* Si2CN4 in Aea2, +2.4% uniaxial strain along [100], other dimensions held: GFN1-xTB (tight binding) strain energy 4.610 meV per atom, σ (uniaxial, tension positive) 4.247 GPa
* SrCu2SiS3Se in P1, +0.8% biaxial strain in the (001) plane: DFT (r2SCAN) strain energy 1.078 meV per atom, average of the two in-plane principal stresses (tension taken as positive) 1.011 GPa
* monoclinic CdPb₃Se₄ in #12, biaxial ε∥ = -0.75%, (010) plane: DFT (r2SCAN) strain energy 0.865 meV per atom, average of the two in-plane principal stresses (tension taken as positive) -0.674 GPa
* monoclinic Ba₂Nb₂O₇ in #12, +3% strain applied along the [010] axis: MACE-MPA-0 (machine-learned potential) strain energy 2.155 meV per atom, σ (uniaxial, tension positive) 1.109 GPa
* tetragonal GeO₈SiZr₂ in #119, biaxial ε∥ = +1%, (110) plane: DFT (r2SCAN) strain energy 2.198 meV per atom, average of the two in-plane principal stresses (tension taken as positive) 3.077 GPa
* trigonal CGe₂PbSi₂ in #156, biaxial ε∥ = +1%, (112̄0) plane: hybrid DFT (HSE06) strain energy 2.484 meV per atom, average of the two in-plane principal stresses (tension taken as positive) 1.941 GPa
* rhombohedral HfIn₂MgO₆ in #146, -3% strain applied along the [112̄0] axis: DFT (PBEsol) strain energy 6.461 meV per atom, σ (uniaxial, tension positive) -5.527 GPa
* cubic AlN in #225, biaxial ε∥ = +1.2%, (001) plane: DFT (r2SCAN) strain energy 3.505 meV per atom, average of the two in-plane principal stresses (tension taken as positive) 5.784 GPa
* GaAlAsSb in Pmm2, -1% biaxial strain in the (001) plane: DFT (PBEsol) strain energy 1.619 meV per atom, average of the two in-plane principal stresses (tension taken as positive) -0.975 GPa
* monoclinic HfO₄Sn in #15, biaxial ε∥ = +0.75%, (100) plane: DFT (PBEsol) strain energy 1.605 meV per atom, average of the two in-plane principal stresses (tension taken as positive) 2.998 GPa
* rhombohedral Ca₃O₅Si in #160, +0.5% strain applied along the [0001] axis: DFT (PBEsol) strain energy 0.148 meV per atom, σ (uniaxial, tension positive) 0.705 GPa
* monoclinic Al₂C₃GaZr₆ in #12, (001) in-plane biaxial strain of -3%, no out-of-plane cell relaxation: PET-OMAD-S (machine-learned potential) strain energy 29.46 meV per atom, average of the two in-plane principal stresses (tension taken as positive) -9.981 GPa